orthorhombic RhFe5Ta6 (space group Immm) by r2SCAN → nearest neighbours (Ta–Fe) 2.63 Å, nearest neighbours (Ta–Rh) 2.70 Å
hexagonal Mn12Zr2P7 (space group P-6) by r2SCAN → nearest neighbours (Mn–P) 2.29 Å, nearest neighbours (Zr–P) 2.77 Å
orthorhombic BeAsBr (space group Cmcm) by r2SCAN+rVV10 → nearest neighbours (Be–Br) 2.23 Å, nearest neighbours (Be–As) 2.25 Å
monoclinic SnCa2O2Se2 (space group C2/m) by r2SCAN → nearest neighbours (Sn–O) 2.01 Å, nearest neighbours (Ca–O) 2.28 Å, nearest neighbours (Sn–Se) 2.73 Å
triclinic C8H24Cl2CuN4O8 (space group P-1) by r2SCAN+rVV10 → nearest neighbours (N–H) 1.02 Å, nearest neighbours (H–C) 1.09 Å, nearest neighbours (O–Cl) 1.44 Å, nearest neighbours (N–C) 1.48 Å, nearest neighbours (N–Cu) 1.97 Å
monoclinic Cm(SO4)Cl (space group P2_1/c) by r2SCAN → nearest neighbours (S–O) 1.46 Å, nearest neighbours (Cm–O) 2.38 Å, nearest neighbours (Cm–Cl) 2.86 Å
rhombohedral Y8As3PS4 (space group R-3m) by r2SCAN → nearest neighbours (Y–P) 2.79 Å, nearest neighbours (Y–S) 2.83 Å, nearest neighbours (Y–As) 2.84 Å
hexagonal ZnPd2Y (space group P6_3/mmc) by r2SCAN → nearest neighbours (Pd–Zn) 2.62 Å, nearest neighbours (Y–Pd) 2.94 Å
Mg3Ni2Ga2 (space group Pbcm) by r2SCAN → nearest neighbours (Ni–Ga) 2.32 Å, nearest neighbours (Mg–Ni) 2.66 Å, nearest neighbours (Mg–Ga) 2.75 Å
cubic TlNa2Sb (space group Fm-3m) by r2SCAN+rVV10 → nearest neighbours (Na–Sb) 3.24 Å, nearest neighbours (Na–Tl) 3.24 Å
Sr2Pd4InGe3 (space group P-4m2) by r2SCAN → nearest neighbours (Pd–Ge) 2.50 Å, nearest neighbours (Pd–In) 2.68 Å, nearest neighbours (Sr–Pd) 3.34 Å
orthorhombic CrMnMg14O16 (space group Pmmm) by r2SCAN+U → nearest neighbours (Mg–O) 2.03 Å, nearest neighbours (Cr–O) 2.08 Å, nearest neighbours (Mn–O) 2.11 Å
tetragonal Ga2InMg3 (space group P4/mmm) by r2SCAN → nearest neighbours (Mg–Ga) 2.91 Å, nearest neighbours (In–In) 3.12 Å
Ca2PbCuF8 (space group P-1) by r2SCAN+U → nearest neighbours (Cu–F) 1.89 Å, nearest neighbours (Ca–F) 2.26 Å, nearest neighbours (Pb–F) 2.41 Å
Ti3Al2O (space group P4132) by r2SCAN → nearest neighbours (Ti–O) 2.15 Å, nearest neighbours (Al–Al) 2.54 Å
orthorhombic Ni6Sc3P5 (space group Pmmn) by r2SCAN → nearest neighbours (Ni–P) 2.20 Å, nearest neighbours (Sc–P) 2.74 Å
Mg2Rh5ZnB2 (space group P4/mbm) by r2SCAN → nearest neighbours (Rh–B) 2.13 Å, nearest neighbours (Rh–Zn) 2.57 Å, nearest neighbours (Mg–B) 2.59 Å
orthorhombic In3CuSr2 (space group Fmmm) by r2SCAN → nearest neighbours (Cu–In) 2.68 Å, nearest neighbours (Sr–In) 3.44 Å
triclinic C10H9Cl2N3O5 (space group P-1) by r2SCAN+rVV10 → nearest neighbours (H–O) 0.98 Å, nearest neighbours (H–N) 1.02 Å, nearest neighbours (C–H) 1.08 Å, nearest neighbours (C–O) 1.23 Å, nearest neighbours (C–N) 1.32 Å, nearest neighbours (C–C) 1.37 Å
hexagonal Bi2MnZr3Sc3 (space group P-62m) by r2SCAN → nearest neighbours (Zr–Mn) 2.69 Å, nearest neighbours (Sc–Mn) 3.05 Å, nearest neighbours (Zr–Bi) 3.08 Å
triclinic C20H22N4O6S2 (space group P-1) by r2SCAN+rVV10 → nearest neighbours (O–S) 1.53 Å
monoclinic IrCaNa2O4 (space group P2/m) by r2SCAN → nearest neighbours (Ir–O) 2.05 Å, nearest neighbours (Ca–O) 2.28 Å, nearest neighbours (Na–O) 2.31 Å
tetragonal LaKSe4 (space group P4/nbm) by r2SCAN+rVV10 → nearest neighbours (Se–Se) 2.39 Å, nearest neighbours (La–Se) 3.11 Å, nearest neighbours (K–Se) 3.41 Å
orthorhombic PaCe2S6 (space group Immm) by r2SCAN → nearest neighbours (Pa–S) 2.75 Å, nearest neighbours (Ce–S) 2.87 Å